Computed values

Crystal  Space group  System  Theory  Remark  Result
CuAu-I ordered InGaAs2  P-4m2  Ti on Ga's site, an ordered alloy, in its lowest form at each charge  DFT-r2SCAN  not checked against measurements  lowest principal value of the elastic dipole (positive if it expands the crystal) (charge 0) 0.2 eV; middle principal value of the elastic dipole (positive if it expands the crystal) (charge 0) 2.7 eV; highest principal value of the elastic dipole (positive if it expands the crystal) (charge 0) 2.7 eV
InF3(01-12)  -  reaction InI2* + F* + HI(g) → InI3* + HF(g) at a top In atom (originally bonded to 6 F), 1.17 nm² cell  HSE06-D3(BJ)//r2SCAN+rVV10  not checked against measurements; a state may be metastable  reaction energy of the ligand's uptake -0.01 eV
the gas-phase dissociation TiF4(py) → TiF3(py) + F  -  py: pyridine  B2GP-PLYP-D3(BJ)//ωB97X-D3(BJ)  not checked against measurements  bond dissociation energy at 0 K 5.35 eV
Pt(111) with 5.6 Cl per nm² on its terrace  -  etch step *PtCl2 + *Cl → PtCl3(g) (the Pt is an adatom, and takes Cl from the terrace), 1.07 nm² cell  r2SCAN+rVV10  not checked against measurements; its electronic state is in doubt; the open-shell product is less sure  overall barrier (largest rise from any state to a later one, desorption included) 4.02 eV
conversion of H$_2$O$_2$ and SiH(OH)(SiH$_3$)(SnH$_3$) to H$_2$O and Si(OH)$_2$(SiH$_3$)(SnH$_3$) in an aqueous medium  -  1 M undissociated species in pure water, implicit solvent only  r2SCAN-D4/SMD//B3LYP-D4  checked against only a few measurements  Gibbs energy of reaction at 25 °C -426.5 kJ/mol
C$_6$H$_6$ adsorbed on O-precovered Mo(110) with 10.7 O atoms per nm²  -  surface cell area 1.12 nm²  optB88-vdW//rev-vdW-DF2  the same calculation in rev-vdW-DF2 missed its lab check on clean surfaces; the layer rearranges into a higher form than its reference, and a lower one may exist; the layer has a lower arrangement that the search missed  adsorption energy (negative if bound) -1.47 eV; change in adsorption energy from the clean surface (positive if weaker) 0.86 eV
Si3N4  -  recoiling Si atom, β-Si3N4 structure, bonded to 4 N, 182-atom cell at 0 K, kicked along [-0.11 -0.13 0.24 1], 23° from pointing at a bonded neighbour, on a line that passes 0.7 Å from the N atom 1.6 Å ahead, one trajectory after a recoil of 56.3 eV  r2SCAN molecular dynamics  -  time of the highest potential energy 47.6 fs; distance of the struck atom from its site (at the highest potential energy) 2.27 Å; closest N-N approach in the cell 1.35 Å; closest N-Si approach in the cell 1.15 Å; closest Si-Si approach in the cell 1.71 Å
TiN(001)/m-HfO$_2$(010)/TiN(001) stack with 3.7 excess O nm⁻² and an interstitial F  -  inside the monoclinic HfO$_2$ film, 10.7 Å off the outer plane of electrode atoms at interface no. 1, 9.4×10¹³ defects per square centimeter  DFT-r2SCAN  one site in one model; only one void was searched; not checked against measurements  formation energy at the electrode's Fermi level (against F2 molecules) -2.22 eV
Si_Hf substitutional defect in an Ru(0001)/amorphous HfO$_2$/Ru(0001) metal-insulator-metal stack  -  mixed O/Ru site (5 O, 3 Ru), 3.0 Å from the electrode's outermost plane at interface 1, 10.5×10¹³ cm⁻²  LAK  one site in one model; includes another atom's leaving its site; includes a wider rearrangement of the stack; far spins add noise; not checked against measurements  formation energy at the electrode's Fermi level (against Si and hcp Hf) 2.18 eV
amorphous multicomponent oxide with In, Ga and Zn cations in a mole ratio of 4:1:1  -  In atom (bonded to 6 O; 2.60 Å from the defect) at an O vacancy holding one H (charge +1; as H on metal; the missing O was bonded to 4 In; nearest metals In at 2.0 Å, In at 2.3 Å, In at 2.6 Å, In at 2.6 Å and In at 3.5 Å)  DFT-r2SCAN  not checked against measurements; a learned potential made the glass; without the cell's charged background, about 0.2 eV higher per unit of positive charge; with the core hole its sign may differ  initial-state In 1s binding-energy shift (relative to its element's mean in the defect-free film) 0.57 eV; initial-state In 1s binding-energy shift (relative to the same atom without the defect) 0.43 eV
gas-phase reaction cyclo[C(CH(CH3)2)CH2CH2C(CH3)CHCH] → cyclo[C(CH(CH3)2)CHCH2C(CH2)CHCH] + H2  -  -  ωB97M-V//PBE0-D3(BJ)  not checked against measurements  reaction enthalpy at 298 K 124.0 kJ/mol
dipolar dissociation (DD) channel e⁻ + VI$_2$ → I⁻ + [VI]⁺ + e⁻ (gas phase)  -  -  PBE0-D3(BJ)//ωB97X-D3(BJ)  not checked against measurements  thermochemical threshold energy at 0 K 7.58 eV
SiC  F-43m  Al on Si's site at the C core of the Lomer edge dislocation, Burgers vector 1/2⟨110⟩, line along ⟨110⟩, glide plane (001), core structure: 5/7 ring, one defect per 12.3 Å of line  HSE06 on r2SCAN geometries  the same calculation in r2SCAN missed its lab check in Si; the crystal between the cell's cores is strongly sheared  binding energy to the dislocation (positive if they attract, Fermi level 0.34 eV above the valence band) 1.22 eV; binding energy to the dislocation (positive if they attract, Fermi level 2.18 eV above the valence band) 1.22 eV
conversion of H$_2$O$_2$ and SiH$_2$(OH)(SnH$_3$) to H$_2$O and SiH$_2$(OH)(OSnH$_3$) in an aqueous medium  -  1 M undissociated species in pure water, implicit solvent only  DLPNO-CCSD(T)/CBS//B3LYP-D4 plus ωB97M-V/SMD solvation  checked against only a few measurements  Gibbs energy of reaction at 25 °C -470.6 kJ/mol
methylated amorphous SiO$_2$ with 2.8 × 10¹⁴ Si-CH$_3$/cm² and 1.4 × 10¹⁴ OH/cm² (SiOCH model)  -  H2 adsorbed on a full inhibitor layer of butylphosphonic acid (bound by BuPO3H2 + OH* → PC4H10O3* + H2O; 0.7 per nm²), 1.45 nm² supercell  ωB97M-V//r2SCAN+rVV10  r2SCAN+rVV10 missed its lab check on layers' densities and losses; one patch of a glass that a learned potential made; the slab may have a lower form  molecular adsorption energy (negative if bound) -0.11 eV
gaseous CF3CF2CH3  -  name: 1,1,1,2,2-pentafluoropropane  ωB97X-D3(BJ)  -  C-H bond length 1.090 Å; shortest C-C bond length 1.506 Å; longest C-C bond length 1.547 Å; shortest C-F bond length 1.340 Å; longest C-F bond length 1.360 Å
isolated neutral Cs–La diatomic system  -  lowest potential curve found, separated-atom asymptote set to zero  scalar-relativistic ωB97M-V  not checked against measurements  interaction energy (1.4 Å apart) 91.32 eV; interaction energy (1.5 Å apart) 66.33 eV; interaction energy (1.6 Å apart) 47.15 eV; interaction energy (1.8 Å apart) 24.22 eV; interaction energy (2 Å apart) 12.27 eV; interaction energy (2.2 Å apart) 5.894 eV
extra Cu atom in OSG (SiCOH) with a CH3:Si ratio of 1:3  -  q = +2, midgap Fermi level, mean over the most stable site in each supercell  HSE06 on r2SCAN geometries  not checked against measurements; the glass is a bond-switching model  solution energy (against a free Cu atom) 1.54 eV
(Ca, Hf)-codoped w-GaN with Ca on 8.33% and Hf on 8.33% of cation sites  -  (0001) film, in-plane biaxial strain -2%, a single quasi-random Ga$_{40}$Ca$_4$Hf$_4$N$_{48}$ configuration  DFT-PBEsol  the same calculation in r2SCAN+rVV10 missed its lab check  optical permittivity perpendicular to c 6.04; optical permittivity along c 6.36
breakdown of CH$_3$OH already adsorbed on iridium (111) into CH$_3$* and OH*  -  -  r2SCAN+rVV10//rev-vdW-DF2  not checked against measurements  reaction energy (each species adsorbed separately) -0.10 eV
slab model of the orthorhombic Pca21 Hf$_{0.5}$Zr$_{0.5}$O$_2$ (111) surface (free-standing, 5 cation layers)  -  c as the polar axis, Hf layers alternating with Zr layers, each surface carrying 6 adsorbed H$_2$O per 45 Å²  r2SCAN+rVV10  not checked against measurements  mean bond length of OH bound to 2 cations (at the polarization's positive face) 2.17 Å; mean Bader charge of OH bound to 2 cations (at the polarization's positive face) -0.70 e; mean bond length of OH bound to 3 cations (at the polarization's positive face) 2.30 Å; mean Bader charge of OH bound to 3 cations (at the polarization's positive face) -0.70 e; mean Bader charge of H2O bound to no cations (at the polarization's positive face) -0.02 e; mean bond length of H2O bound to 1 cation (at the polarization's positive face) 2.40 Å
single Pt atom adsorbed on a free-standing 1H-MoS$_2$ monolayer containing one substitutional Re at one Mo site  -  adatom at its adsorption site, supercell with 81 sheet atoms  r2SCAN+rVV10  the spin state depends on the k-mesh  highest filled level relative to the vacuum (on the atom's side) -4.45 eV; lowest empty level relative to the vacuum (on the atom's side) -4.26 eV
bare, unpassivated NiSi(010) (space group No. 62, Pnma setting, b shortest)  -  Cl atom (in C2H6ClSi; bonded to Si, and to Ni of the surface) of reacted SiMe2Cl2 (split into C2H6ClSi (on Ni and Si) and Cl (on Si)), surface coverage 0.89 nm⁻²  PBEsol ΔSCF on r2SCAN+rVV10 geometries  not checked against measurements; the thin slab distorts; the surface is metastable, as it has a lower form; other products may be lower  core-level Cl 2p3/2 binding-energy shift (relative to Cl bonded to Si in gaseous SiMe2Cl2, after adding the adsorbate-free surface's work function) -1.70 eV
bare TiN(100)  -  reaction Ru(EtCp)(dmpd) → Ru(dmpd)* + EtCp* (Ru(EtCp)(dmpd) = (2,4-dimethylpentadienyl)(ethylcyclopentadienyl)ruthenium) at a full inhibitor layer of 3-hexyne (bound by hexyne → C6H9* + ½ H2; 2.8 per nm²), 1.78 nm² cell, gas at 10 Pa  transition-state theory on r2SCAN+rVV10  not checked against measurements; a surface atom is drawn up, over an unknown barrier; from a constrained structure, not a true saddle; the final products' energy is unknown; with estimated vibrations  log10 of the net rate per site in s⁻¹, ignoring competing reactions (150 °C) -50.9; log10 of the net rate per site in s⁻¹, ignoring competing reactions (250 °C) -41.4; log10 of the net rate per site in s⁻¹, ignoring competing reactions (350 °C) -34.9